DFT results

the gas-phase dissociation SiCpF3 → SiF3 + Cp was studied in r2SCAN-D4//ωB97X-D3(BJ) (remark: not checked against measurements), where its bond strength (BDE, 0 K) equals 3.22 eV.

Within r2SCAN-D4//ωB97X-D3(BJ), Cl atom loss from gaseous TaCl5 to form TaCl4 (remark: not checked against measurements) is found to have a bond strength (BDE, 0 K) of 3.77 eV.

Within ωB97M-V//ωB97X-D3(BJ), the gas-phase dissociation ZnMe2(py) → ZnMe2 + pyridine (py: pyridine) (remark: not checked against measurements) is found to have a bond strength (BDE, 0 K) of 0.38 eV.

Within ωB97M-V//ωB97X-D3(BJ), the SnF + OH dissociation channel of the isolated SnF(OH) molecule (remark: not checked against measurements) is found to have a bond strength (BDE, 0 K) of 4.10 eV.

the gas-phase dissociation SnEt → Sn + C2H5 was studied in ωB97M-V//ωB97X-D3(BJ) (remark: not checked against measurements; an atom's spin-orbit lowering may be too small), where its bond strength (BDE, 0 K) equals 2.04 eV.

O atom loss from gaseous ZrOCl to form ZrCl was studied in CCSD(T)//ωB97X-D3(BJ) (remark: not checked against measurements; some of this molecule's thresholds have a large triples correction; a ground state's spin is unsure), where its bond strength (BDE, 0 K) equals 8.08 eV.

Within r2SCAN-D4//ωB97X-D3(BJ), the gas-phase dissociation ZrMeCl → ZrCl + CH3 (remark: not checked against measurements; a ground state's spin is unsure) is found to have a bond strength (BDE, 0 K) of 2.89 eV.

the gas-phase dissociation SiMeCl2 → SiCl2 + CH3 was studied in B2GP-PLYP-D3(BJ)//ωB97X-D3(BJ) (remark: not checked against measurements), where its bond strength (BDE, 0 K) equals 2.03 eV.